{"formula": "α-cristobalite SiO2(101) slab bearing 4.9 single silanols (≡Si-OH) per square nanometer of surface", "case": "band of the rock of CH3 bonded to C (the lower in wavenumber of 2 such; one mode per cell) at the reacting site after the step O-H* + Hf(MeCp)2Me(OMe) → O-Hf(MeCp)Me(OMe)* + MeCpH, cell covering 1.6 square nanometres", "xc": "r²SCAN+rVV10", "remark": "not checked against measurements; the product may have lower forms", "infrared intensity (per cell, field normal to the surface) [km/mol]": 0.2}